Calculated properties

Q: What does PBEsol give for the (100) facet of AlCuPt₂ (I4/mmm) (6.0 Å slab)?
A: The theoretical electronic band gap is 0.0 eV.

Q: What does HSEsol give for LaNa₂SbTe₄ (P2/m)?
A: The B_0 is 31 GPa.

Task: estimate the MACE-MPA-0 (machine-learned potential) result for the (11-20) surface of La2Ni2GeSi (P-6m2) (6.1 Å film).
Answer: surface energy σ 1.2 J/m²

Q: What does LDA give for the (100) surface of α-VIr (Cmmm) (11.5 Å film)?
A: The mean density of states in a window of roughly ±0.2 eV centred on E_F is 1.146 states/eV per atom.